At the rev-vdW-DF2 on r2SCAN+rVV10 geometries level, one CO2 molecule in porous organosilicate glass (SiCOH) with two methyl groups to three Si (modelled as Si27C18O45H54) (at one cell's lowest site, centred 2.99 Å from the nearest atom of the undisturbed glass, closest contact O to H 2.53 Å) (remark: not checked against measurements; the glass is a bond-switching model) shows a solution energy (from the free gas, negative if bound) of -0.41 eV.

According to HSE06+D3(BJ), an O dangling bond (backed by three Hf) with added H near the interface of amorphous HfO2 on monolayer MoS2 (d_int = 2.0 Å (in a-HfO2, from interface #1)) (remark: one site in one model; shallow levels aren't counted; a lower structure may be missing) has a stable charge across the gap of monolayer MoS2 of 0.00 e.

According to r2SCAN with half a core hole, a random O atom in a-InGaZnO4 (low density, 4.75 g/cc) (defectless) (remark: such values missed their lab check; a learned potential made the glass) has a scatter (1σ) of the centroid of the O K-edge absorption (over 32 sites) of 0.24 eV, a centroid of the O K-edge absorption (over 528 to 548 eV, with 1 eV broadening, calibrated to ZnO's measured peak, mean over the 4 sites where it's bonded to 2 Ga and 1 Zn) of 538.99 eV, a centroid of the O K-edge absorption (over 528 to 548 eV, with 1 eV broadening, calibrated to ZnO's measured peak, mean over the 5 sites where it's bonded to 2 In and 1 Ga) of 538.81 eV, a centroid of the O K-edge absorption (over 528 to 548 eV, with 1 eV broadening, calibrated to ZnO's measured peak, mean over the 4 sites where it's bonded to 1 In and 2 Ga) of 538.93 eV, a centroid of the O K-edge absorption (over 528 to 548 eV, with 1 eV broadening, calibrated to ZnO's measured peak, mean over the 8 sites where it's bonded to 1 In, 1 Ga and 1 Zn) of 538.93 eV and a centroid of the O K-edge absorption (over 528 to 548 eV, with 1 eV broadening, calibrated to ZnO's measured peak, mean over the 3 sites where it's bonded to 1 In and 2 Zn) of 538.75 eV.

At the rev-vdW-DF2 on r2SCAN+rVV10 geometries level, the reaction Si-O + H2 → Si-H + H-O of one molecule with one Si-O bond in borophosphosilicate glass with a 3:2:14 molar ratio of boron to phosphorus to silicon (model composition Si28B6P4O75) (scission of a representative 1.61 Å bond, with 4 O around the attacked silicon and 2 Si subtending 137° at the leaving oxygen) (remark: not checked against measurements; the glass is a bond-switching model) shows an energy of the molecule beside the bond before it reacts (relative to the free gas and the empty glass) of 0.04 eV.

According to transition-state theory on CCSD(T)//PBE0-D3(BJ), the gas-phase reaction W(O)HCl3 → WOCl2 + HCl (remark: not checked against measurements; the products need a change of spin) has a log10 of the high-pressure rate constant in s⁻¹ (200 °C) of -4.9, a log10 of the high-pressure rate constant in s⁻¹ (300 °C) of -1.5 and a log10 of the high-pressure rate constant in s⁻¹ (400 °C) of 0.9.

At the HSE06-D3//r2SCAN+rVV10 level, O2 adsorbate on an unpassivated Si0.5Ge0.5(100) substrate, p(2×2) buckled-dimer reconstruction (associative (non-dissociative) adsorption at 0.82 nm⁻²) (remark: the same calculation in r2SCAN+rVV10 missed its lab check; one random arrangement of the alloy; at best metastable, as a reacted form is lower in r2SCAN+rVV10) shows an adsorption energy (negative if bound) of -2.18 eV.

According to ωB97M-V//ωB97X-D3(BJ), gaseous CoO(OH) (name: hydroxooxocobalt) (remark: the triplet is spin-contaminated, so the true gap may differ much) has an electronic energy of the triplet relative to the quintet of 0.35 eV.

At the B2GP-PLYP-D3(BJ)//ωB97X-D3(BJ) level, the gas-phase dissociative electron attachment e⁻ + ZnMe(iPr) → Zn(iPr) + CH3⁻ (remark: not checked against measurements) shows a thermochemical threshold energy at 0 K of 2.96 eV.

According to transition-state theory on r2SCAN+rVV10, one Ne atom in TiO2 glass (at the migration bottleneck of one glass model, inside a ring with 5 Ti and 5 O members, centred 1.64 Å from the nearest atom before gas insertion, tightest contact 2.23 Å from guest Ne to host O) (remark: not checked against measurements; a learned potential made the glass; uncertain by an order of magnitude or more; a real film may be far more permeable) has a log10 of the permeability in mol/(m s Pa) (that cell's, dilute gas, 25 °C) of -40.8, a log10 of the permeability in mol/(m s Pa) (that cell's, dilute gas, 200 °C) of -30.9 and a log10 of the permeability in mol/(m s Pa) (that cell's, dilute gas, 400 °C) of -25.9.

According to r2SCAN + spin-orbit coupling + a Boltzmann size-effect model, half-Heusler MgNiSb (Fuchs–Sondheimer p = 0, no grain-boundary scattering, averaged over orientations) (remark: not checked against measurements; its bulk resistivity comes from a calculation that missed its lab check) has a thin-film resistivity at 295 K (5 nm thick) of 19.2 μΩ cm, a thin-film resistivity at 295 K (10 nm thick) of 14.2 μΩ cm, a thin-film resistivity at 295 K (20 nm thick) of 11.5 μΩ cm and a thin-film resistivity at 295 K (50 nm thick) of 9.88 μΩ cm.

At the ωB97X-D3(BJ) level, gaseous Rh(NMe2)3⁻ (doublet, anion of: tris(dimethylamido)rhodium) shows a zero-point energy of 6.586 eV.

At the r2SCAN+rVV10 level, monoclinic (P21/c) HfO2 with Gd on 6.25% of the cation sites, Si on 3.12% of the cation sites and compensating vacancies on 1.56% of the O sites (stress-free, one quasi-random Hf29Gd2SiO63 cell) shows a monoclinic angle of 99.2 degrees and a volume per cation site of 34.76 Å³.

According to r2SCAN+rVV10, the reaction MoO2Cl2 → MoO2Cl* + Cl* at a full inhibitor layer of 1,3-dimethylimidazol-2-ylidene (bound by IMe → C5H7N2* + ½ H2; 2.6 per nm²) on bare Mo(110) (1.54 nm² cell) (remark: not checked against measurements; the inhibitors move aside, over an unknown barrier) has a reaction energy (from the separated reactants to the adsorbed products) of -3.55 eV.

At the r²SCAN level, the disordered fcc Cu0.75Ag0.25 alloy shows a mean Bader charge of Ag of -0.12 e and a mean Bader charge of Cu of 0.04 e.

According to r²SCAN, H interstitial at the (111) coherent twin boundary in cubic CdTe [F-43m] (rotational twin, charge state +1) (remark: not checked against measurements) has a segregation energy (on the lowest site in the fault, negative if bound, from the side of the polar fault on which the guest's energy is lower) of -0.008 eV and a segregation energy (on the lowest site near the fault, negative if bound, from the side of the polar fault on which the guest's energy is lower) of -0.017 eV.

According to r2SCAN+rVV10, wurtzite AlN alloyed with Lu at 8.33% of the cation sites ((0001)-oriented film at -2% biaxial strain, single Al44Lu4N48 special quasirandom structure) has a mean Born effective charge of Al (perpendicular to c) of 2.55 e, a mean Born effective charge of Al (along c) of 2.69 e, a mean Born effective charge of Lu (perpendicular to c) of 2.85 e, a mean Born effective charge of Lu (along c) of 3.00 e, a mean Born effective charge of N (perpendicular to c) of -2.58 e and a mean Born effective charge of N (along c) of -2.71 e.

At the HSE level, Ir_W in free-standing monolayer 2H-WSe2 shows a most stable charge with Fermi level in mid gap of 0.00 e, a highest stable charge of 1 e and a lowest stable charge of -1 e.

According to r2SCAN-D4//ωB97X-D3(BJ), dissociative ionization of gaseous Si(CF3)Cl by electron impact to give rearranged Si(CF3)⁺, neutral Cl and 2 outgoing electrons (remark: not checked against measurements) has a thermochemical threshold energy at 0 K of 11.22 eV.

According to r²SCAN, polar orthorhombic (Pca21) Hf0.5Zr0.5O2 with Mg on 3.12% of the cation sites and compensating vacancies on 1.56% of the O sites ((001) film at -1% biaxial strain, one quasi-random Zr16Hf15MgO63 cell) (remark: not checked against measurements) has a lattice constant a of 5.205 Å, a lattice constant b of 4.999 Å and a lattice constant c of 5.120 Å.

At the PBE0-D3(BJ) on r2SCAN+rVV10 geometries level, the reaction Si-O + NH3 → Si-NH2 + H-O of one molecule with one Si-O bond in Si2N2O glass (at a typical Si–O–Si linkage of 163°, breaking bond 1.61 Å, target Si bonded to 1 O and 3 N, leaving O to 2 Si) (remark: the same calculation in r2SCAN+rVV10 missed its lab check on reaction energies; a learned potential made the glass; other bonds change too) shows a reaction energy (from the free gas and the empty glass, negative if favourable) of 0.96 eV.

At the transition-state theory with Eckart tunneling on ωB97M-V//ωB97X-D3(BJ) (ωB97X-V for some structures) level, the gas-phase ligand exchange MoF5 + Si2H6 → MoHF4 + SiH3SiH2F (remark: not checked against measurements) shows a log10 of the reaction probability per collision (100 °C, high-pressure limit) of -11.3, a log10 of the reaction probability per collision (200 °C, high-pressure limit) of -10.0, a log10 of the reaction probability per collision (300 °C, high-pressure limit) of -9.2 and a log10 of the reaction probability per collision (400 °C, high-pressure limit) of -8.5.

According to rev-vdW-DF2, CH3CC adsorbed on the Rh (111) facet has a net Bader charge on the adsorbate of -0.45 e, a work function change on adsorption (one adsorbate per 1.01 nm²) of -0.48 eV and a highest harmonic wavenumber of the adsorbate of 3016 cm-1.

At the HSE level, an interstitial W atom (W_i) in monoclinic HfO2 [P2_1/c] (charge +3, spin 1/2, about C1 symmetry, nucleus: Hf with 7 O at 2.07 to 2.21 Å, 2.85 Å from the atom with the most spin) shows a net spin on the atom (in its Voronoi cell) of 0.083 electrons, a net p spin on the atom (in its PAW sphere) of 0.002 electrons and a net d spin on the atom (in its PAW sphere) of 0.059 electrons.

At the BEEF-vdW on rescaled rev-vdW-DF2 geometries level, interstitial H in the Pd(100) subsurface (H areal density 1.6 nm⁻², energetically preferred site between 2.15 and 4.3 Å deep) (remark: the same calculation in rev-vdW-DF2 missed its lab check on pure metals) shows an absorption energy (H taken from gaseous ½ H2, negative if exothermic) of 0.13 eV and an energy relative to H on the surface of 0.36 eV.

According to LDA, bilayer PtSe2 in antiparallel alignment as it slides from the AbC AcB to the AbC BaC configuration (1 GPa out-of-plane compression, bottom-to-top site notation, anions capitalized) (remark: not checked against measurements) has a lattice constant (fixed at the lone layer's) of 3.679 Å, a change in the electrostatic potential step (vacuum above minus below) of -240.0 mV, a switchable 2D polarization (half the magnitude of the change in the vertical dipole per area) of 1.063 pC/m, a sliding barrier of 47.16 meV per unit cell, a sliding barrier per area of 4.024 meV/Å² and a peak interlayer shear stress of 956 MPa.

At the r2SCAN-D4/SMD//B3LYP-D4 level, the Si(OSiH3)2(GeH3)-GeH3 + H2O2 reaction in water (Si–Ge bond oxidation, cluster model of SiGe under native oxide) (3 additional explicit water molecules, 1 M etchant, stepwise oxidation) (remark: this method missed its lab check; in ωB97M-V/SMD it lies below a neighboring minimum, so is no barrier from that side) shows a Gibbs energy of the first transition state relative to the separated reactants (Si-O forms and H transfer, 25 °C) of 54.9 kJ/mol.

According to r²SCAN, a Zn atom (bonded to 4 O at 1.95 to 2.09 Å) in amorphous In-Ga-Zn oxide (In:Ga:Zn = 2:1:1) (defect-free, quenched sample 2) (remark: such values missed their lab check; a learned potential made the glass) has a quadrupole coupling C_Q of ⁶⁷Zn of 53.1 MHz and a field-gradient asymmetry η of 0.26.

At the PBE0-D3(BJ)/SMD//B3LYP-D4 level, the aqueous reaction HF + Si(OSiH3)3(OP(O)(OH)2) → SiF(OSiH3)2(OP(O)(OH)2) + SiH3(OH) (undissociated molecules at 1 mol/L in pure water, no explicit solvent) (remark: checked against only a few measurements; the continuum hydrates HF too weakly) shows a Gibbs energy of reaction at 25 °C of -21.7 kJ/mol.

According to LAK on r2SCAN geometries, an In atom (bonded to 6 O at 2.09 to 2.33 Å) in amorphous indium gallium zinc oxide with an atomic ratio of In:Ga:Zn = 2:2:1 (sample 3, generated by quenching, no defect introduced) (remark: such values missed their lab check, which had only other elements; a learned potential made the glass) has a quadrupole coupling C_Q of ¹¹⁵In of -148 MHz.

At the transition-state theory on optB88-vdW//r2SCAN+rVV10 level, the reaction O-[C3H9Si]* + MoOCl4 → O-MoOCl3* + [C3H9Si]Cl at a full inhibitor layer of (dimethylamino)trimethylsilane (bound by SiMe3(NMe2) + H* → SiC3H9* + C2H7N; 2.8 per nm²), less one molecule per cell, on amorphous SiO2 with 4.1 OH per nm² (1.45 nm² cell, gas at 10 Pa) (remark: not checked against measurements; from a constrained structure, not a true saddle; one patch of a glass that a learned potential made; the slab has a lower form; with estimated vibrations) shows a log10 of the rate constant of the reaction from the adsorbed state in s⁻¹ (400 °C) of -2.0.

According to vdW-DF2, NO adsorbed on Ru(0001), with a quarter layer of O in hcp hollows (2×2) (coverage 0.99 per nm², intact) has a shortest bond from adsorbate N to surface Ru of 1.79 Å.

According to HSE06 on r2SCAN geometries, a Ga atom (neighbours O at 1.83, 1.84, 1.87 and 1.90 Å; H at 1.92 Å; nearest metal Ga at 3.06 Å; 1.92 Å from the defect) at interstitial H (charge 0; as H on metal; nearest metals Ga at 1.9 Å, Ga at 2.5 Å, In at 2.7 Å, Ga at 2.7 Å and In at 2.7 Å) in In-Ga-O in the amorphous phase (In:Ga at. ratio 1:1) (remark: a learned potential made the glass; this form is never the stable one in HSE06) has a net s spin on the atom (in its PAW sphere) of -0.010 electrons, a net p spin on the atom (in its PAW sphere) of -0.003 electrons and a net d spin on the atom (in its PAW sphere) of 0.018 electrons.